Simulation summary

According to DFT-HSE06, a film, in (010) orientation, of TiSiO4 (about 9 Å thick (on the ordered crystal's own axes)) has an electron affinity (EA) of 4.95 eV. According to DFT-r2SCAN, the (001) surface of TlO4Br [Pnma] (3.8 Å film) has an electron affinity (EA) of 3.74 eV. At the HISS+SOC level, the (001) surface of Cs2PdH2 [Pnnm] (16.3 Å film) shows an electron affinity (EA) of 0.93 eV. At the HISS level, a film, in (100) orientation, of BiMgS2Br (about 13 Å thick (on the ordered crystal's own axes)) shows an electron affinity (EA) of 3.67 eV. At the vdW-DF-C09 level, a two-dimensional crystal of Mo2VTaO11 [R3m, no. 160] (1 layer) (remark: doubtful) shows an electron affinity (EA) of 7.09 eV. According to DFT (LDA), a Sr dopant on a Ca site in a sheet of CaHI (25% Sr) has an electron affinity (EA) of 2.94 eV. According to HSE12, a film, in (110) orientation, of In2Cs2As2S (about 12 Å thick (on the ordered crystal's own axes), with K for the outermost Cs) has an electron affinity (EA) of 2.36 eV. According to HISS, the (100) LiKS surface [P4/nmm, no. 129] (4.3 Å film) has an electron affinity (EA) of 0.90 eV.